We ran ωB97X-D3(BJ) on gaseous CH2=C=CH2 (name: allene) and found that its q_Hirshfeld per CH₂ group is 0.02 e and its Hirshfeld atomic charge of the C with no bonds to H is -0.04 e.

We ran ωB97X-D3(BJ) on gaseous α-terpinene (name: 1-isopropyl-4-methyl-1,3-cyclohexadiene) and found that its q_Hirshfeld per CH₂ group is 0.02 e.

When gaseous C2H4 (name: ethylene) is calculated with ωB97X-D3(BJ), the q_Hirshfeld per CH₂ group is 0.00 e.